- HfAg3S4 (P-43m), Zr substituting for Hf, 1 in 4: DFT (r2SCAN) density of states within about 0.4 eV of the Fermi energy 0.689 states/eV per atom
- Si₄CGe₃ (P-4m2), phosphorus at the germanium position (site 1 of 2), substituted fraction x = 1/12: BEEF-vdW density of states within about 0.4 eV of the Fermi energy 0.141 states/eV per atom
- PtPd₂Ge₄ (P-1): DFT-PBEsol density of states within about 0.4 eV of the Fermi energy 0.348 states/eV per atom
- CaYAgAl (F-43m), neutral aluminum on the silver site, 32-atom supercell: DFT (r2SCAN) density of states within about 0.4 eV of the Fermi energy 0.485 states/eV per atom
- LaAuAs (P3m1), neutral carbon interstitial, 27-atom supercell: DFT (r2SCAN) density of states within about 0.4 eV of the Fermi energy 0.406 states/eV per atom
- Sc₂ZrAlC (P4/mmm): r²SCAN+D3(BJ) density of states within about 0.4 eV of the Fermi energy 0.377 states/eV per atom
- HfTa₅C₅ (C2/m), neutral nitrogen interstitial, 33-atom supercell: DFT (r2SCAN) density of states within about 0.4 eV of the Fermi energy 0.292 states/eV per atom
- La₂Ir₄CuGa₃ (P-4m2), neutral vacancy on the iridium sublattice (site 1 of 3), 30-atom supercell: hybrid DFT (HSE06) density of states within about 0.4 eV of the Fermi energy 0.368 states/eV per atom
- TaNb₂AlB₈ (P6/mmm), vanadium at the tantalum position, substituted fraction x = 1/4: AM05 density of states within about 0.4 eV of the Fermi energy 0.270 states/eV per atom
- ScCu₅ (F-43m), tantalum at the scandium position, substituted fraction x = 1/4: DFT-PBEsol density of states within about 0.4 eV of the Fermi energy 0.499 states/eV per atom
- NbIr₃ (Pm-3m): r²SCAN-L density of states within about 0.4 eV of the Fermi energy 0.435 states/eV per atom
- YSi₂ (yttrium disilicide) (P6/mmm), arsenic at the silicon position, 12.5% As doping: LAK density of states within about 0.4 eV of the Fermi energy 0.451 states/eV per atom
- NiAl3 (Pmmm): AM05 density of states within about 0.4 eV of the Fermi energy 0.398 states/eV per atom
- MoCu₂Al₆ (P-3m1): PBEsol+SOC density of states within about 0.4 eV of the Fermi energy 0.423 states/eV per atom
- Co₂PtNi₃ (C2/m): optPBE-vdW density of states within about 0.4 eV of the Fermi energy 1.256 states/eV per atom, spin polarisation in the vicinity of the Fermi level -60.88 %, largest on-site spin moment 1.787 μ_B
- TaMo₂RuGe₈ (Pm), neutral vacancy on the germanium sublattice (site 4 of 8), 24-atom supercell: DFT (r2SCAN) density of states within about 0.4 eV of the Fermi energy 0.394 states/eV per atom
- BaAu2Sn (R-3m), Zn substituting for Au, 1 in 16: r²SCAN+SOC density of states within about 0.4 eV of the Fermi energy 0.416 states/eV per atom
- Ta₂W₂MoN₅ (P-6m2), zirconium at the tantalum position, substituted fraction x = 1/8: MS-PBEl (remark: doubtful: the cells may differ in a second way, such as a distortion that only some of them made, so their differences needn't come from the stated change) density of states within about 0.4 eV of the Fermi energy 0.286 states/eV per atom
- LaIrZn11 (P-1), neutral Zn vacancy (next to 1 Ir, 1 La and 12 Zn), 26-atom cell: HSE12 density of states within about 0.4 eV of the Fermi energy 0.286 states/eV per atom
- C15 TiCo2 (Fd-3m), As substituting for Co, 1 in 16: DFT (r2SCAN) density of states within about 0.4 eV of the Fermi energy 1.268 states/eV per atom
- NbPd₅ (C2/m), platinum at the palladium position (site 2 of 3), 20% Pt doping: hybrid DFT (HSE06) density of states within about 0.4 eV of the Fermi energy 0.563 states/eV per atom
- Y6RuIn2 (P31m), Zr substituting for Y (14-fold site), 1 in 18: DFT (r2SCAN) density of states within about 0.4 eV of the Fermi energy 1.099 states/eV per atom
- BaCa3Al8 (R3m), neutral Al vacancy (site 3 of 4), 48-atom cell: DFT (r2SCAN) density of states within about 0.4 eV of the Fermi energy 0.472 states/eV per atom
- Cr₄Hf₂Ge₅ (Ibam): DFT (r2SCAN) density of states within about 0.4 eV of the Fermi energy 0.678 states/eV per atom
- TiSn₃S₄Te₄ (C2): DFT (r2SCAN) density of states within about 0.4 eV of the Fermi energy 0.353 states/eV per atom
- YRhAu₂ (P4/mmm): HSEsol density of states within about 0.4 eV of the Fermi energy 0.143 states/eV per atom
- Ca₃YAl₈ (P3m1), sodium at the calcium position (next to 12 Al and 4 Ca), substituted fraction x = 1/9: r²SCAN+D3(BJ) density of states within about 0.4 eV of the Fermi energy 0.466 states/eV per atom
- Hf₅TiC₆ (P-3m1), scandium at the hafnium position (site 3 of 3), substituted fraction x = 1/20: DFT-PBEsol density of states within about 0.4 eV of the Fermi energy 0.162 states/eV per atom
- Ag₂IrF₆ (P-31m), lead at the silver position, 25% Pb doping: LAK density of states within about 0.4 eV of the Fermi energy 0.530 states/eV per atom, spin polarisation in the vicinity of the Fermi level -47.69 %, total spin magnetic moment of the cell 0.976 μ_B, largest on-site spin moment 0.330 μ_B
- La₄Cu₃Bi₈ (P-4m2), neutral vacancy on the copper sublattice (site 2 of 3), 30-atom supercell: DFT (r2SCAN) density of states within about 0.4 eV of the Fermi energy 0.402 states/eV per atom
- Y₆SbP₂Se₃ (P-1), carbon at the phosphorus position, substituted fraction x = 1/6: DFT-PBEsol density of states within about 0.4 eV of the Fermi energy 0.296 states/eV per atom
- MoPt₆Ni₅ (Cmmm): DFT (r2SCAN) density of states within about 0.4 eV of the Fermi energy 0.955 states/eV per atom, spin polarisation in the vicinity of the Fermi level -43.77 %, largest on-site spin moment 0.888 μ_B